ZrSnS4 in P-4m2 was studied in AM05 (remark: doubtful), where its density of states within about 0.2 eV of the Fermi level equals 0.113 states/eV per atom.

Within LDA, hexagonal FeNbSe$_4$ in P$\bar{6}$m2 (-2.4% (0001) biaxial strain) is found to have a magnetic moment of 0.24 μB per atom.